First-principles data

According to optB88-vdW//r2SCAN+rVV10, the reaction MoOCl4 → MoOCl3* + Cl* on hydroxyl-covered (-111) face of monoclinic-phase HfO2 with 2.3 singly coordinated and 2.3 bridging OH species per nm² (1.31 nm² surface unit cell) (remark: r2SCAN+rVV10 missed its lab check on barriers; a higher saddle may lie on the way; a lower path may exist; includes a surface proton's move; other bonds change too; the adsorbed molecule has a nearly broken bond) has an E_TS − E_IS, with the adsorbed state as initial state (IS) of 0.51 eV.

At the rev-vdW-DF2//r2SCAN+rVV10 level, the reaction Ru(EtCp)2 → C14H17Ru* + H* (by C-H scission, on the surface's metal atoms; Ru(EtCp)2 = bis(ethylcyclopentadienyl)ruthenium) at a full inhibitor layer of p-toluidine (bound by toluidine → C7H8N* + ½ H2; 5.6 per nm²) on clean (100) surface of TiN (1.78 nm² surface unit cell) (remark: not checked against measurements; a surface atom is drawn up, over an unknown barrier; from a constrained structure, not a true saddle; its electronic state is in doubt) shows an E_TS relative to the separated reactants of 6.79 eV, an E_TS − E_IS, with the adsorbed state as initial state (IS) of 7.31 eV and an inhibitor-induced shift in transition-state energy (inhibited minus uninhibited surface, each at its best site) of 6.31 eV.